| Formula | Space group | System | Functional | Remark | Result |
|---|---|---|---|---|---|
| monoclinic Mg3Cd2Zn3O8 | Cm, monoclinic | Va_Zn⁰ center (site 3 of 3), 32-atom supercell | RS-DDH | doubtful | theoretical widest gap near the Fermi level 1.794 eV |
| MnPdO4 | - | F substituting for O (next to 2 Mn and 1 Pd) in a sheet, 1 in 24 | HSEsol | not the ground state | theoretical widest gap near the Fermi level 2.241 eV; theoretical gap between filled and empty levels 2.241 eV; net spin moment of the cell 17 μB; largest spin moment on one atom 2.840 μB |
| orthorhombic Ba5SSe4 | Immm, orthorhombic | - | r²SCAN0 | - | theoretical widest gap near the Fermi level 3.829 eV; theoretical gap between filled and empty levels 3.829 eV |
| tetragonal Fr4TiSe4 | I-42m, tetragonal | - | M06-SX | - | theoretical widest gap near the Fermi level 3.003 eV; theoretical gap between filled and empty levels 3.003 eV |
| monoclinic CsCuCdSe2 | C2/m, monoclinic | Va_Cu⁰ center, 30-atom supercell | DFT (LDA) | - | theoretical widest gap near the Fermi level 1.423 eV; theoretical gap between filled and empty levels 0.000 eV |
| trigonal La3FeAl2O9 | P-3m1, trigonal | Va_La⁰ center (site 1 of 2), 45-atom supercell | DFT-PBEsol | - | theoretical widest gap near the Fermi level 0.779 eV; theoretical gap between filled and empty levels 0.000 eV |
| hexagonal In3GaSe4 | P-6m2, hexagonal | Sb_Se center (site 1 of 4), 1 out of 24 | HSE06+D3(BJ) | - | theoretical widest gap near the Fermi level 0.486 eV; theoretical gap between filled and empty levels 0.034 eV; largest spin moment on one atom 0.227 μB |
| tetragonal Ga2Al3P5 | I-4m2, tetragonal | - | DFT-HSE06 | - | theoretical widest gap near the Fermi level 2.274 eV; theoretical gap between filled and empty levels 2.274 eV |